Computed values

formula & symmetry & case & method & remark & result \\
\hline
sodium hexafluorostannate & P3̄1m & - & DD-r²SCANH & - & theoretical smallest direct gap 11.66 eV \\
CsUTiTe₅ (cesium uranium titanium telluride) & Pmma & (001) in-plane biaxial strain of +0.8% & DFT-r2SCAN & - & volume 35 Å³ per atom \\
Zn₃HgS₃Te & R3m & (0001) in-plane biaxial strain of +0.8% & Stillinger-Weber (force field) & - & energy relative to the unstrained cell 1.039 meV/atom; mean in-plane stress, positive in tension 0.948 GPa \\
iron palladium & R3̄m & - & MACE-MPA-0 (machine-learned potential) & - & formation energy 0.0 eV per atom \\
FePtF₆ (iron platinum fluoride) & P3̄1c & in the ferromagnetic phase & DFT-HSE06 & - & theoretical band gap 0.0 eV \\
Ba₂Bi₂O₅ (barium bismuth oxide) & Ima2 & (001) in-plane biaxial strain of -1.5% & DFT-PBEsol & - & volume 19 Å³ per atom \\
TiFe2Ga5 & I4/mmm & - & PET-OMat-S (machine-learned potential) & without LO-TO splitting & highest zone-center phonon 257 cm⁻¹ \\
Pd₅PbAs (palladium lead arsenide) & P4/mmm & - & r²SCAN+rVV10 & - & volume 17 Å³ per atom \\
Ir-Co-Al compound IrCo₃Al₄ & P4/mmm & - & DFT-PBEsol & - & elastic constant C33 347.6 GPa; elastic constant C44 144.3 GPa; Poisson's ratio (Hill average) 0.259; longitudinal speed of sound in a polycrystal 6.607 km/s; transverse speed of sound in a polycrystal 3.771 km/s; elastic Debye temperature 547.5 K \\
Y-Co-Pt compound Y₂CoPt & P4/mmm & - & SevenNet-l3i5 (machine-learned potential) & - & volume 20 Å³ per atom \\
SrSbVO₅ & P1̄ & - & GLLB-SC & - & theoretical smallest direct gap 3.554 eV \\
Ba₄BiI₅ (barium bismuth iodide) & Immm & +2.25% shear, axes [010] and [001] & DFT-HSE06 & - & theoretical band gap 1.9 eV \\